Simulation summary

[DFT-PBE] Ba2BiNbO6 (P4/mmm), at 6 GPa (remark: doubtful): density of states within about 0.2 eV of the Fermi level = 0.138 states/eV per atom